Formula & Symmetry & Theory & Result \\
\hline
ZrYb$_{2}$S$_{4}$ & C2/m, #12 & r²SCAN & net magnetization 0.00 μ_B/atom \\
Nb$_{13}$Ti$_{4}$ & I4/m, #87 & PBEsol & mass density 7.93 g/cm^3; total DOS at the Fermi energy 1.85 per eV per atom \\
Cu$_{3}$NaS$_{2}$ & P$\bar{4}$2m, #111 & PBEsol & mass density 3.76 g/cm^3 \\
Li3AgI4 & P-43m & HSEsol & computed band gap 4.19 eV \\
Ir$_{6}$GdLaB$_{4}$ & P6/mmm, #191 & r²SCAN & V/N 13.7 Å³ per atom \\
Li$_{3}$B$_{13}$N$_{14}$ & P2$_{1}$, #4 & r2SCANh & computed band gap 4.55 eV \\
Mo$_{2}$VTiHf$_{2}$ & P222$_{1}$, #17 & PBE & shear modulus of elasticity 35 GPa; Young's modulus E 97 GPa \\
CuCoF6 & C2 & r2SCAN+U & formation enthalpy -1.85 eV atom⁻¹ \\
BeCN$_{2}$ & Cm, #8 & r2SCAN+rVV10 & V/N 9.0 Å³ per atom \\
Li15Mg2Si3 & R-3m & PBE & computed band gap 0.00 eV \\
In$_{3}$CuNi$_{2}$Th$_{3}$ & P$\bar{6}$2m, #189 & r²SCAN & formation enthalpy -0.47 eV atom⁻¹ \\
CuRb$_{2}$Sb & C2/m, #12 & HSEsol & formation enthalpy -0.31 eV atom⁻¹ \\